Calculated properties

* tetragonal SrHfO3: a search for hops corrected in HSE06 (with a learned potential, which alone relaxed some or all structures) migration barrier for interstitial Cu along the easiest path, by HSE06 0.864 eV
* scheelite SrWO4 (space group I41/a), ion: Cu, by: interstitial, directions: 1: a search for hops corrected in HSE06 (with a learned potential, which alone relaxed some or all structures) migration barrier for interstitial Cu along the easiest path, by HSE06 0.913 eV
* Ba3MgSi2O8 (space group P-3, No. 147): a search for hops corrected in HSE06 (with a learned potential, which alone relaxed some or all structures) (remark: here with no correction for the supercell's size) migration barrier for interstitial Cu along the easiest path, by HSE06 1.029 eV
* tausonite (SrTiO3): HSE06 (on a learned potential's structures, which DFT didn't relax again where its forces were small, with any size correction from that potential's own relaxations, and in HSE06's lattice) migration barrier for interstitial Cu along the easiest path, by HSE06 1.268 eV
* MgTiN2 (space group R-3m, No. 166), ion: Cu, by: interstitial, directions: 1: a search for hops corrected in HSE06 (with a learned potential, which alone relaxed some or all structures) (remark: here with no correction for the supercell's size) migration barrier for interstitial Cu along the easiest path, by HSE06 0.856 eV
* Ga3AlN4 (space group Pm, No. 6): HSE06 (on a learned potential's structures, which DFT didn't relax again where its forces were small, with any size correction from that potential's own relaxations, and in HSE06's lattice) migration barrier for interstitial Cu along the easiest path, by HSE06 0.742 eV
* Zr3GeO8 (space group I-42m), ion: Cu, by: interstitial, directions: 1: a search for hops corrected in HSE06 (with a learned potential, which alone relaxed some or all structures) migration barrier for interstitial Cu along the easiest path, by HSE06 1.19 eV
* LaTaN3 (space group P21/c, No. 14): a search for hops corrected in HSE06 (with a learned potential, which alone relaxed some or all structures) (remark: here with no correction for the supercell's size) migration barrier for interstitial Cu along the easiest path, by HSE06 1.193 eV
* La3In5O12 (space group Ia-3d, No. 230): HSE06 (on a learned potential's structures, which DFT didn't relax again where its forces were small, with any size correction from that potential's own relaxations, and in HSE06's lattice) migration barrier for interstitial Cu along the easiest path, by HSE06 0.77 eV
* Sc2MoO6 (space group P42/mnm, No. 136): a search for hops corrected in HSE06 (with a learned potential, which alone relaxed some or all structures) migration barrier for interstitial Cu along the easiest path, by HSE06 0.361 eV
* inverse trirutile Cr2WO6 (space group P42/mnm): a search for hops corrected in HSE06 (with a learned potential, which alone relaxed some or all structures) migration barrier for interstitial Cu along the easiest path, by HSE06 0.415 eV
* Sr6HfO8 (space group Fm-3m, No. 225): a search for hops corrected in HSE06 (with a learned potential, which alone relaxed some or all structures) (remark: here with no correction for the supercell's size) migration barrier for interstitial Cu along the easiest path, by HSE06 2.341 eV
* Li4Mn(BO3)2 (space group Pnnm, No. 58): HSE06 (on a learned potential's structures, which DFT didn't relax again where its forces were small, with any size correction from that potential's own relaxations, and in HSE06's lattice) migration barrier for interstitial Cu along the easiest path, by HSE06 0.293 eV
* MgGeO3 ilmenite: HSE06 (on a learned potential's structures, which DFT didn't relax again where its forces were small, with any size correction from that potential's own relaxations, and in HSE06's lattice) migration barrier for interstitial Cu along the easiest path, by HSE06 0.922 eV
* MgHgO2 (space group R-3m, No. 166): HSE06 (on a learned potential's structures, which DFT didn't relax again where its forces were small, with any size correction from that potential's own relaxations, and in HSE06's lattice) migration barrier for interstitial Cu along the easiest path, by HSE06 0.783 eV
* Y2Si2O7 (space group P21/c, No. 14): a search for hops corrected in HSE06 (with a learned potential, which alone relaxed some or all structures) migration barrier for interstitial Cu along the easiest path, by HSE06 0.644 eV
* V2WO6 (space group P42/mnm): HSE06 (on a learned potential's structures, which DFT didn't relax again where its forces were small, with any size correction from that potential's own relaxations, and in HSE06's lattice) migration barrier for interstitial Cu along the easiest path, by HSE06 0.561 eV
* Li2CdGeO4 (space group Pmn21): a search for hops corrected in HSE06 (with a learned potential, which alone relaxed some or all structures) migration barrier for interstitial Cu along the easiest path, by HSE06 0.568 eV
* Ca2HfO4 (space group Pbam, No. 55): HSE06 (on a learned potential's structures, which DFT didn't relax again where its forces were small, with any size correction from that potential's own relaxations, and in HSE06's lattice) migration barrier for interstitial Cu along the easiest path, by HSE06 0.158 eV
* n = 2 Ruddlesden–Popper Sr3Ti2O7, ion: Cu, by: interstitial, directions: 1: HSE06 (on a learned potential's structures, which DFT didn't relax again where its forces were small, with any size correction from that potential's own relaxations, and in HSE06's lattice) migration barrier for interstitial Cu along the easiest path, by HSE06 0.203 eV
* MgHfN2 (space group I41/amd): a search for hops corrected in HSE06 (with a learned potential, which alone relaxed some or all structures) migration barrier for interstitial Cu along the easiest path, by HSE06 0.829 eV
* ThGeO4 (space group I41/a): HSE06 (on a learned potential's structures, which DFT didn't relax again where its forces were small, with any size correction from that potential's own relaxations, and in HSE06's lattice) migration barrier for interstitial Cu along the easiest path, by HSE06 1.06 eV
* BaW2O6 (space group C2/m, No. 12): a search for hops corrected in HSE06 (with a learned potential, which alone relaxed some or all structures) migration barrier for interstitial Cu along the easiest path, by HSE06 0.337 eV
* double perovskite Tb2NiMnO6: a search for hops corrected in HSE06 (with a learned potential, which alone relaxed some or all structures) migration barrier for interstitial Cu along the easiest path, by HSE06 0.77 eV